Calculated properties

formula & case & method & remark & closest bonding distance of adsorbate Cl to surface Zn [angstrom] & closest bonding distance of adsorbate Ga to surface O [angstrom] & largest adsorption-induced change in Ga-Cl bond length [angstrom] \\
\hline
GaCl$_3$/hydroxylated wz-ZnO(0001) with a bridging OH coverage of 5.6 nm⁻² & molecular adsorbate, areal density 0.92 nm⁻² & r2SCAN+rVV10 & partly dissociated, with a bond stretched by over 18%; the slab has an unscreened polarization field; at best metastable, as a reacted form is lower in r2SCAN+rVV10; a bond of the surface opens & 2.31 & 1.88 & 0.441 \\